| Crystal | Symmetry | System | experiment | Functional | Remark | Result |
|---|---|---|---|---|---|---|
| In4Ga2Sb3As3 | #115 | - | - | PET-MAD-S 1.6 (machine-learned potential) | - | shear modulus (Hill average) 26.38 GPa; Young's modulus (Hill average) 67.42 GPa; elastic constant C11 88.89 GPa; elastic constant C12 22.35 GPa; elastic constant C13 38.99 GPa; elastic constant C33 77.02 GPa |
| CoPd2Ni9 | I4/mmm | I4/mmm order with 56% unlike pairs | - | DFT (PBEsol) | - | density of states within about 0.4 eV of the Fermi level 1.431 states/eV per atom; spin polarisation near the Fermi level -63.71 %; largest spin moment on one atom 1.796 μB; energy relative to the P4/mmm order 3.989 meV/atom |
| Li3BiTe4 | #139 | - | - | DFT (PBEsol) | - | formation energy -0.46 eV per atom |
| V4PbC2As | #187 | lattice fixed to that of V4GaC2As | - | r2SCAN meta-GGA | - | mean distance to the nearest neighbour 2.168 Å; mean distance from the Pb site to its 12 nearest neighbours 2.922 Å |
| ZnBi2S4 | #164 | - | - | vdW-DF | - | mean electron effective mass 0.79 electron masses |
| AlB2 | P6/mmm | +3% uniaxial strain along [11-20] | - | r²SCAN+rVV10 | - | volume 8.7 Å³ per atom |
| In5Al2N3P4 | R3m | - | - | PET-OMAD-S (machine-learned potential) | - | shear modulus (Hill average) 37.99 GPa; Young's modulus (Hill average) 99.79 GPa; elastic constant C11 143.7 GPa; elastic constant C12 60.98 GPa; elastic constant C13 54.51 GPa; elastic constant C33 176.4 GPa |
| Cd5SnS5Te | #156 | - | - | DFT (PBEsol) | - | density 6.121 g/cm³; mean distance to the nearest neighbour 2.764 Å; lattice constant a 3.918 Å; lattice constant c 19.77 Å; mean distance from the Cd site to its first shell of neighbours 2.747 Å |
| BaCa3Rh6Cu2 | #160 | - | - | DFT (PBEsol) | - | density of states within about 0.4 eV of the Fermi level 0.888 states/eV per atom |
| cadmium(II) selenide | #194 | input structure in space group C2/m | CdSe (P63mc): shear modulus 15.3 GPa, Young's modulus 50 GPa | DFT-LDA | - | shear modulus (Hill average) 14.89 GPa; Young's modulus (Hill average) 41.38 GPa; elastic constant C11 86.02 GPa; elastic constant C12 70.51 GPa; elastic constant C13 36.60 GPa; elastic constant C33 102.7 GPa |
| Ba2Ag2Pd2Sb3 | #119 | - | - | PET-OMat-S (machine-learned potential) | - | lowest optical phonon at the zone centre (negative if imaginary) 42.27 cm⁻¹ |
| SiMnSe4 | #12 | - | - | SevenNet-0 (machine-learned potential) | doubtful: it includes the strain energy of another functional's geometry | formation energy -0.32 eV per atom |
| Ag7Cd | Fm-3m | - | - | HSE06 hybrid DFT | - | density of states within about 0.2 eV of the Fermi level 0.257 states/eV per atom; elastic constant C12 82.88 GPa |
| Fe3Pt4In | #47 | - | - | DFT (PBEsol) | - | density of states within about 0.2 eV of the Fermi level 0.646 states/eV per atom; spin polarisation near the Fermi level -41.13 %; largest spin moment on one atom 2.940 μB; magnetocrystalline anisotropy per volume (positive for an easy axis) -3.705 MJ/m³; orbital moment of the most magnetic element 0.070 μB; shear modulus (Hill average) 85.10 GPa |
| Mo2NbSnS8 | Amm2 | -2.4% uniaxial strain along [001] | - | HSE06+D3(BJ) | - | calculated band gap 0.00 eV |
| Ag2ZnSiSSe3 | #8 | +2.4% biaxial (001) strain at constant perpendicular cell length | - | B3LYP | - | calculated band gap 2.08 eV |
| UPtCu4 | F-43m | - | - | HSE06 hybrid DFT | - | volume 14.1 Å³ per atom |
| Ta4VMn5 | #123 | +1% equibiaxial strain in (001) | - | DFT-LDA | - | density of states within about 0.2 eV of the Fermi level 0.341 states/eV per atom |
| ZnPb4S3Se2 | #139 | - | - | PET-OMAD-S (machine-learned potential) | - | bulk modulus 37 GPa |
| Ba2LaRuO6 | #148 | uniaxially strained by +1.6% along [1-100], zero transverse strain | - | TASK | - | net magnetic moment 0.30 μB per atom |
| Na2PbSiSe4 | I-42m | - | - | DD-r²SCANH | - | calculated band gap 1.62 eV |
| TiNiAl4 | #13 | - | - | r2SCAN meta-GGA | - | density 4.091 g/cm³; mean distance to the nearest neighbour 2.601 Å |
| Ba2SnGeO6 | #123 | - | - | r²SCAN+rVV10 | - | volume 13.0 Å³ per atom |
| Ag2Cu2O3 | #141 | pressurized to 3 GPa | - | r2SCAN meta-GGA | doubtful | density of states within about 0.4 eV of the Fermi level 0.135 states/eV per atom; largest spin moment on one atom 0.607 μB |
| LiCrSe2 | R-3m | - | - | OFR2 | - | formation energy -0.95 eV per atom |
| CaYCo2Ga | #44 | - | - | DFT (PBEsol) | - | lowest optical phonon at the zone centre (negative if imaginary) 113.0 cm⁻¹ |
| MnFeCo4Ga2 | #123 | - | - | PBEsol+DMFT | - | largest lasting moment of a d shell in the paramagnet 3.302 μB; largest instantaneous moment of a d shell 3.511 μB |
| InAl3P4 | #115 | - | - | GW (G0W0 from PBE) | - | calculated smallest direct gap 2.233 eV |
| Ti2Pt3Ni3 | #47 | uniaxially strained by +1% along [010], zero transverse strain | - | r2SCAN meta-GGA | - | mean distance to the nearest neighbour 2.621 Å; shortest distance from Pt to its first shell of neighbours 2.603 Å; longest distance from Pt to its first shell of neighbours 2.740 Å |
| gadolinium scandium oxide | #194 | - | - | HSE06 hybrid DFT | - | net magnetic moment 1.40 μB per atom |
| Pb9SnBi2 | #123 | - | - | DFT (PBEsol) | - | volume 29.8 Å³ per atom |
| In5As3S3 | #25 | - | - | DFT (PBEsol) | - | formation energy -0.32 eV per atom |